{"compound": "Ga3AsP2O12", "space_group": "C2, monoclinic", "system": "+1.6% biaxial strain in the (001) plane", "method": "PBEsol", "electron effective mass [mₑ]": 0.60}